With DFT-LDA, we obtain for Cu$_\text{Ga}^{×}$ in LiCuGa$_{2}$S$_{4}$ in I$\bar{4}$2m, No. 121 (32-atom host supercell) (remark: doubtful) a net spin magnetic moment per cell of 0.332 Bohr magnetons and a largest local spin magnetic moment μ$_{spin}$ of 0.057 Bohr magnetons.